scandium(III) selenide(010) (Pnma, No. 62), 5.7 Å film | PW91 | theoretical min. direct gap 1.319 eV; vs measured: bulk Sc2Se3 (Fddd): band gap = 2.13 eV